Computed values

tetragonal Ca₂LaPbN (P4/mmm, tetragonal) was studied in GGA-PBE, where its energy of formation equals -0.92 eV/atom.
Within r²SCAN+rVV10, monoclinic Li₃Ca₂(CN₂)₂(N₃)₃ (C2/m, monoclinic) is found to have an energy of formation of -0.53 eV/atom.
cubic rubidium sulfide was studied in r²SCAN+rVV10, where its energy of formation equals -1.23 eV/atom. Experiment gives it a formation enthalpy of -83.2 kcal/mol (298 K).
Within PBE+U, MnCrO4 (Cmcm) is found to have an energy of formation of -1.94 eV/atom.
RbInO2 (R-3m) was studied in HSE, where its energy of formation equals -1.51 eV/atom.
La3WN5 (I4/mcm) was studied in r²SCAN, where its energy of formation equals -1.44 eV/atom.
Within GGA-PBE, orthorhombic KCuMnSe₂ (Cccm, orthorhombic) is found to have an energy of formation of -0.69 eV/atom.
trigonal CaMgP₂S₆ (P312, trigonal) was studied in GGA-PBE, where its energy of formation equals -0.90 eV/atom.
orthorhombic Cs₂SbF₅ (Cmcm, orthorhombic) was studied in r²SCAN+rVV10, where its energy of formation equals -2.89 eV/atom.
cubic Tl₂AgScI₆ (Fm3̄m, cubic) was studied in r²SCAN, where its energy of formation equals -0.86 eV/atom.
Within r²SCAN, rhombohedral Gd₃HCO₂ (R3̄m, rhombohedral) is found to have an energy of formation of -2.03 eV/atom.
(NH4)2B4O7·H2O (C2) was studied in r²SCAN+rVV10, where its energy of formation equals -1.49 eV/atom.